Formula	Space group	Functional	E_mix (ref. AlB2 and GaB2, both P6/mmm) [meV atom⁻¹]
AlGaB4	Immm	RPA@r2SCAN	11.39